{"formula": "wurtzite AlN in which Hf replaces 4.17% of the cations and C replaces 4.17% of the anions", "case": "cell and ions relaxed to zero stress, single Al46Hf2C2N46 SQS cell", "xc": "DFT (r2SCAN)", "remark": "the same calculation in r2SCAN+rVV10 missed its lab check", "electromechanical coupling coefficient k_t² [%]": 9.6}
{"formula": "unsupported (10-10) nanosheet of 6 cation layers taken from the wurtzite polymorph of GaN (P6_3mc)", "case": "3 adsorbed H2O per face in a 2×1 cell (33 Å²)", "xc": "one-shot HSE06 on r²SCAN+rVV10 orbitals and geometries", "remark": "not checked against measurements; some molecules are loosely bound and turn easily; sensitive to the arrangement of H; the k-mesh can miss a band edge", "energy from the valence band maximum to the vacuum level (average of both surfaces) [eV]": 6.96, "EA (average of both surfaces) [eV]": 3.49, "computed Eg (counting any surface states) [eV]": 3.47}
{"formula": "bilayer of a-Al2O3 on top of a-In3GaZn2O8", "case": "Al atom (bonded to 6 O at 1.82 to 2.16 Å; 4.1 Å into the amorphous Al2O3 from the interface) in a stack", "xc": "HSE06 ΔSCF", "remark": "atoms' shifts narrowly missed their lab check; one small model of the interface; the frozen core made Al's shifts 12% off in test molecules", "Al 2p BE shift (reference: mean peak position inside the amorphous Al2O3 film) [eV]": 0.00}
{"formula": "H2O2(ads) → OOH(ads) + H(ads) on the Rh(111) surface", "xc": "optB88-vdW//rev-vdW-DF2", "remark": "not checked against measurements; a bond is so stretched that an adsorbate may be little more than its pieces", "energy of reaction with all species adsorbed separately [eV]": -0.24}
{"formula": "wurtzite-structure Al0.67Sc0.33N with 50% of its cation sites occupied by Ga", "case": "cell and ions relaxed to zero stress, single Ga24Sc16Al8N48 SQS cell", "xc": "hybrid DFT (HSE06)", "remark": "this method missed its lab check", "computed Eg (counting any defect levels) [eV]": 4.00}
{"formula": "clean (0001) surface of ruthenium", "case": "dichlorobis(cyclopentadienyl)hafnium adsorbed on a full inhibitor layer of butanethiol (bound by BuSH → C4H9S* + ½ H2; 5.7 per nm²), less one molecule per cell,, simulation cell cross-section 1.57 nm²", "xc": "r²SCAN+rVV10", "remark": "not checked against measurements", "E_ads of the molecule (negative = bound) [eV]": -0.61}
{"formula": "clean Pt(111) surface after uptake of 3.7 O atoms/nm²", "case": "0.80 nm^2 surface supercell", "xc": "rev-vdW-DF2//r²SCAN+rVV10", "remark": "r2SCAN+rVV10 missed its lab check on level shifts; r2SCAN+rVV10's magnetism here may be an artefact", "work function [eV]": 6.04, "work function change relative to the unmodified surface [eV]": 0.11}
{"formula": "alpha-aluminum(III) oxide", "sg": "R-3c, #167", "case": "substitutional Ge impurity at the Al site", "xc": "r²SCAN with HSE06 band edges", "remark": "this method missed its lab check on levels", "zero-phonon line (ZPL) for hole capture at q = -1 [eV]": 5.40, "Franck–Condon shift for hole capture at charge -1 [eV]": 1.48, "mean energy of the phonons coupled to hole capture by a centre of charge -1 [meV]": 76, "lower bound on the Huang–Rhys factor S for hole capture in charge state -1": 19.5, "classical barrier height Eb for nonradiative h⁺ capture at q = -1 [eV]": 2.59, "emission linewidth at 300 K for hole capture by the -1 charge state [eV]": 0.83}